Simulation summary

ordered Mg0.75Cd0.25Te (No. 215), P substitutional on Mg, atomically ordered alloy by r2SCAN+rVV10 -> local moment on the P atom (charge 0, in its PAW sphere) 0.30 μB, local moment on the P atom (charge -2, in its PAW sphere) 0.29 μB